{"formula": "parkerite-type Bi₂Ni₃Se₂", "xc": "r2SCAN meta-GGA", "absorption of a small sphere in water (400 to 700 nm) [μm²/μm³]": 16, "absorption of a small sphere in water (700 to 1350 nm) [μm²/μm³]": 5.3}
{"formula": "triclinic C₈H₉CoNO₆", "sg": "#2", "xc": "r2SCAN+rVV10", "gap slope with pressure [meV/GPa]": -32.9, "theoretical gap slope with log volume [eV]": 0.74, "theoretical least direct gap slope with log volume [eV]": 0.72, "log moment slope with log volume": -0.02, "hydrostatic bulk modulus [GPa]": 22.5}
{"formula": "Ti3Cu4Si2", "sg": "P-62m", "xc": "r2SCAN meta-GGA", "interband ε2 (3 eV)": 13, "interband ε2 (5 eV)": 10}
{"formula": "tetragonal Co₂V₂Zn", "sg": "#127", "xc": "r2SCAN meta-GGA", "states at the Fermi level per eV per atom of its element (V 3d)": 0.66, "states at the Fermi level per eV per atom of its element (Co 3d)": 0.41, "states at the Fermi level per eV per atom of its element (Zn 3d)": 0.011}
{"formula": "Sr2LaMoO6", "sg": "C2/m", "xc": "r2SCAN+U", "mean Bader charge (Sr) [e]": 1.62, "mean Bader charge (La) [e]": 2.08, "mean Bader charge (Mo) [e]": 2.67, "mean Bader charge (O) [e]": -1.33}
{"formula": "orthorhombic BiMn₄Sb₃", "sg": "#25", "xc": "r2SCAN meta-GGA", "mean Bader charge (Mn) [e]": 0.63, "mean Bader charge (Bi) [e]": -0.48, "mean Bader charge (Sb) [e]": -0.68}
{"formula": "monoclinic C₄H₁₀Co₂Cs₂O₁₂P₄", "sg": "#14", "xc": "HSE06 hybrid DFT", "theoretical least direct gap [eV]": 5.34}
{"formula": "triclinic I₂La₂O₄Si", "sg": "#2", "xc": "r2SCAN+rVV10 shifted to the HSE06 gap", "onset of direct absorption at 1 per μm [eV]": 4.66, "theoretical onset above band gap [eV]": 0.11, "onset of direct absorption at 10 per μm [eV]": 4.79, "direct absorption at 589 nm [per μm]": 0.00, "efficiency of an ideal solar cell 0.5 μm thick by direct absorption [%]": 0.0}